Calculated properties

crystal & symmetry & method & result \\
\hline
NaPb$_{2}$IO$_{6}$ & P2$_{1}$/c, #14 & DFT-r2SCAN & electric field gradient V$_{zz}$ at Na 0.52 ×10²¹ V/m²; asymmetry parameter η of the Na EFG tensor 0.53; absolute value of the nuclear quadrupole coupling constant of sodium 1.30 MHz; frequency of the uppermost Na NQR line 0.681 MHz; electric field gradient V$_{zz}$ at Pb -10.8 ×10²¹ V/m²; asymmetry parameter η of the Pb EFG tensor 0.62 \\
ZrAsTe & Immm, #71 & DFT-r2SCAN & shear modulus G 45.2 GPa; Young's modulus 111 GPa; Poisson ratio (ν) 0.23; density ρ 6.74 g/cm^3; bulk modulus B 67.2 GPa; universal anisotropy index A^U 0.78 \\
VCuAl$_{2}$ & P4/mmm, #123 & DFT-r2SCAN & minimum copper–aluminum bond distance d$_{min}$ 2.64 Å; minimum vanadium–aluminum bond distance d$_{min}$ 2.64 Å \\
Sc$_{4}$Hf$_{3}$NbN$_{8}$ & R-3m, #166 & DFT-r2SCAN & electron occupation of the 2p subshell per nitrogen atom 4.2; nitrogen 2p band centre (filled states only, Fermi level at zero) -5.01 eV \\